Cr3 Ga1 Se8 Ti1 in #160, temp. 600 K; DFT (r2SCAN); 100 × F_cubic/F_harmonic at classical thermal displacements 24; four-phonon scattering as a percentage of all scattering of heat-carrying phonons 6; percentage contribution of tunneling to thermal conductivity 4
S3 Zr1 in #11, temp. 600 K; r²SCAN+rVV10; 100 × F_cubic/F_harmonic at classical thermal displacements 23; four-phonon scattering as a percentage of all scattering of heat-carrying phonons 16; percentage contribution of tunneling to thermal conductivity 3
HoBi2O4I in P4/mmm, at 300 K; DFT (r2SCAN); 100 × F_cubic/F_harmonic at classical thermal displacements 15; four-phonon scattering as a percentage of all scattering of heat-carrying phonons 12; percentage contribution of tunneling to thermal conductivity 4
Cl1 Li4 N1 in #166, temp. 300 K; DFT (r2SCAN); 100 × F_cubic/F_harmonic at classical thermal displacements 21; four-phonon scattering as a percentage of all scattering of heat-carrying phonons 12; percentage contribution of tunneling to thermal conductivity 12
B2 TiRu, temp. 300 K; DFT (r2SCAN); 100 × F_cubic/F_harmonic at classical thermal displacements 9; four-phonon scattering as a percentage of all scattering of heat-carrying phonons 6; percentage contribution of tunneling to thermal conductivity 0.00
Li4 Nb3 O12 Ta1 in #146, temp. 600 K; DFT (r2SCAN); 100 × F_cubic/F_harmonic at classical thermal displacements 22; four-phonon scattering as a percentage of all scattering of heat-carrying phonons 11; percentage contribution of tunneling to thermal conductivity 39
L12 Ni₃Si, temp. 600 K; DFT (r2SCAN); 100 × F_cubic/F_harmonic at classical thermal displacements 21; four-phonon scattering as a percentage of all scattering of heat-carrying phonons 12; percentage contribution of tunneling to thermal conductivity 7
ordered Hf₀.₇₅Zr₀.₂₅S₂ in #166, temp. 300 K; r²SCAN+rVV10; 100 × F_cubic/F_harmonic at classical thermal displacements 17; four-phonon scattering as a percentage of all scattering of heat-carrying phonons 7; percentage contribution of tunneling to thermal conductivity 2
K3GeSe3 in C2/m, at 300 K; r²SCAN+rVV10; 100 × F_cubic/F_harmonic at classical thermal displacements 24; four-phonon scattering as a percentage of all scattering of heat-carrying phonons 12; percentage contribution of tunneling to thermal conductivity 30
Al1 Mg1 Rh1 Zr1 in #216, temp. 600 K; DFT (r2SCAN); 100 × F_cubic/F_harmonic at classical thermal displacements 16; four-phonon scattering as a percentage of all scattering of heat-carrying phonons 7; percentage contribution of tunneling to thermal conductivity 6
Eu1 Mg2 Sb2 in #164, temp. 300 K; r²SCAN+rVV10; 100 × F_cubic/F_harmonic at classical thermal displacements 20; four-phonon scattering as a percentage of all scattering of heat-carrying phonons 14; percentage contribution of tunneling to thermal conductivity 1
Ba1 S3 Sn1 in #62, temp. 600 K; r²SCAN+rVV10; 100 × F_cubic/F_harmonic at classical thermal displacements 27; four-phonon scattering as a percentage of all scattering of heat-carrying phonons 9; percentage contribution of tunneling to thermal conductivity 16
Sc2C in P-3m1, at 300 K; DFT (r2SCAN); 100 × F_cubic/F_harmonic at classical thermal displacements 16; four-phonon scattering as a percentage of all scattering of heat-carrying phonons 3; percentage contribution of tunneling to thermal conductivity 0.00
N1 P1 Sr2 Zn1 in #11, temp. 300 K; DFT (r2SCAN); 100 × F_cubic/F_harmonic at classical thermal displacements 19; four-phonon scattering as a percentage of all scattering of heat-carrying phonons 6; percentage contribution of tunneling to thermal conductivity 3
Al1 Ca1 F1 Ge1 in #129, temp. 300 K; DFT (r2SCAN); 100 × F_cubic/F_harmonic at classical thermal displacements 20; four-phonon scattering as a percentage of all scattering of heat-carrying phonons 10; percentage contribution of tunneling to thermal conductivity 4
B1 F3 Fe3 O3 in #176, temp. 300 K; r²SCAN+U; 100 × F_cubic/F_harmonic at classical thermal displacements 17; four-phonon scattering as a percentage of all scattering of heat-carrying phonons 7; percentage contribution of tunneling to thermal conductivity 9
Mg3MnO2(BO3)2 in C2/m, at 300 K; r²SCAN+U; 100 × F_cubic/F_harmonic at classical thermal displacements 13; four-phonon scattering as a percentage of all scattering of heat-carrying phonons 5; percentage contribution of tunneling to thermal conductivity 2
PtSeS in P3m1, at 600 K; r²SCAN+rVV10; 100 × F_cubic/F_harmonic at classical thermal displacements 19; four-phonon scattering as a percentage of all scattering of heat-carrying phonons 7; percentage contribution of tunneling to thermal conductivity 0.00
Ge2 Na1 O6 Sc1 in #15, temp. 300 K; DFT (r2SCAN); 100 × F_cubic/F_harmonic at classical thermal displacements 16; four-phonon scattering as a percentage of all scattering of heat-carrying phonons 23; percentage contribution of tunneling to thermal conductivity 21
F3 Y1 in #165, temp. 300 K; DFT (r2SCAN); 100 × F_cubic/F_harmonic at classical thermal displacements 14; four-phonon scattering as a percentage of all scattering of heat-carrying phonons 10; percentage contribution of tunneling to thermal conductivity 43
Ba2 Mo1 O6 Zn1 in #225, temp. 600 K; DFT (r2SCAN); 100 × F_cubic/F_harmonic at classical thermal displacements 22; four-phonon scattering as a percentage of all scattering of heat-carrying phonons 19; percentage contribution of tunneling to thermal conductivity 24
ordered ZnSe₀.₈S₀.₂ in #160, temp. 300 K; DFT (r2SCAN); 100 × F_cubic/F_harmonic at classical thermal displacements 22; four-phonon scattering as a percentage of all scattering of heat-carrying phonons 14; percentage contribution of tunneling to thermal conductivity 1
MoO3-II in P21/m, at 600 K; r²SCAN+rVV10; 100 × F_cubic/F_harmonic at classical thermal displacements 20; four-phonon scattering as a percentage of all scattering of heat-carrying phonons 18; percentage contribution of tunneling to thermal conductivity 9
Ge1 O1 S2 Sr1 in #19, temp. 300 K; DFT (r2SCAN); 100 × F_cubic/F_harmonic at classical thermal displacements 17; four-phonon scattering as a percentage of all scattering of heat-carrying phonons 9; percentage contribution of tunneling to thermal conductivity 13